DFT results

PBEsol predicts that Rb₂TeAt₆ (101) [No. 87] (slab thickness = 13.5 Å) has an electron affinity of 4.26 eV.
HSE06 predicts that a (111) film of Sr2Rh (about 8 Å thick, with Na for the outermost Sr) has an electron affinity of 2.59 eV.
r²SCAN gives distorted perovskite strontium hafnium sulfide (100) (slab thickness = 7.0 Å) an electron affinity of 3.83 eV.
HSE06 predicts that Ga₄NP₂Sb (11-20) [No. 156] (slab thickness = 7.6 Å) has an electron affinity of 3.82 eV.
HISS gives RbScS₂ (11-20) [No. 166] (slab thickness = 5.7 Å) an electron affinity of 1.93 eV.
HLE16 gives β-lithium aluminum hydride (001) (slab thickness = 7.8 Å) an electron affinity of 2.41 eV.
r²SCAN predicts that an atomically thin sheet of Zr₃TiS₈ has an electron affinity of 5.60 eV.
rev-vdW-DF2 gives potassium tantalate (11-20) [No. 148] (slab thickness = 8.1 Å) an electron affinity of 2.34 eV.
HISS gives K₂Pb₂AsSb (11-20) [No. 156] (slab thickness = 8.8 Å) an electron affinity of 2.36 eV.
PBEsol predicts that calcium metagermanate (001) [No. 15] (slab thickness = 8.0 Å) has an electron affinity of 3.70 eV.
HSE06 predicts that silicon (110) [No. 206] (H-terminated 4.7 Å slab) has an electron affinity of 2.68 eV.
HSE06 gives a film, in (100) orientation, of barium thioaluminate (about 8 Å thick, orientation given in the ordered crystal's axes, with oxygen in place of the outermost sulfur) an electron affinity of 2.09 eV.
PBEsol gives the (110) surface of TaN [I41md] (17.4 Å film) an electron affinity of 2.81 eV.
vdW-DF-cx gives NiCuF₆ (11-20) [No. 148] (slab thickness = 7.3 Å) (remark: doubtful) an electron affinity of 8.70 eV.
HISS gives the (100) surface of Mg2SnSiAs4 [I-4] (6.0 Å film) an electron affinity of 3.75 eV.
r2SCAN+D3(BJ) gives an atomically thin sheet of indium sulfide [No. 55] (thickness of 2 layers) an electron affinity of 4.52 eV.
HSE06 gives a (100) film of Sr2CoPtO6 (about 8 Å thick, with S for the outermost O) (remark: doubtful) an electron affinity of 6.18 eV.
LDA gives monoclinic wolframite scandium niobate (010) (slab thickness = 11.3 Å) an electron affinity of 3.57 eV.
LDA gives an atomically thin sheet of PtSSe [No. 166] (thickness of 4 layers) an electron affinity of 5.39 eV.
HSE06 gives BaCeN₂ (11-20) [No. 194] (slab thickness = 9.1 Å) an electron affinity of 1.05 eV.
mBEEF gives a bismuth-on-selenium substitution (3-fold site) in a sheet of SbSe₂ (substituted fraction x = 1/48) (remark: doubtful) an electron affinity of 5.08 eV.
optPBE-vdW gives Ba₃In₂O₄S₂ (101) [No. 139] (slab thickness = 4.2 Å) an electron affinity of 4.05 eV.
r2SCAN+D3(BJ)+SOC predicts that Ga₄NP₂As (11-20) [No. 156] (slab thickness = 5.6 Å) has an electron affinity of 4.31 eV.
r2SCAN-L predicts that barium magnesium fluoride (010) [No. 63] (slab thickness = 14.4 Å) has an electron affinity of 1.09 eV.